We ran r2SCAN+rVV10 on AgIn3P2Te2 (P-4m2) and found that its hydrostatic pressure coefficient of the energy gap is 62.2 meV/GPa, its calculated band gap volume deformation potential is -3.49 eV, its calculated rate of change of the minimum vertical gap with the natural logarithm of volume is -3.49 eV and its inverse volume compressibility is 56.2 GPa.

We ran r2SCAN on Cu2YZn5 (Immm) and found that its elastic constant C44 is 15.7 GPa, its elastic constant C55 is 51.4 GPa and its elastic constant C66 is 51.4 GPa.

We ran r2SCAN on PtRu6V5 (Immm) and found that its elastic constant C44 is 103 GPa, its elastic constant C55 is 132 GPa and its elastic constant C66 is 113 GPa.

When Ir2LaTi2 (I4/mmm) is calculated with r2SCAN, the number of electrons in occupied 5d states per Ir atom is 8.0 and the EF-referenced center of mass of the occupied Ir 5d partial DOS is -3.22 eV.